DFT results

crystal & symmetry & functional & mixing energy relative to Zn$_{2}$Ge$_{2}$PAs$_{3}$ and Zn$_{2}$Sn$_{2}$PAs$_{3}$ in the C2 structure [meV per atom] \\
\hline
Zn2SnGePAs3 & P1 & r2SCANh & 6.386 \\